Formula  Space group  Method  Result
C10H10N2O8  P-1  r²SCAN+rVV10  average Bader volume of C 7.8 Å³; average Bader volume of H 2.5 Å³; average Bader volume of O 16.9 Å³; average Bader volume of N 12.9 Å³
C10H12ClN3O  P-1  r²SCAN+rVV10  average volume per atom 9.2 Å3/atom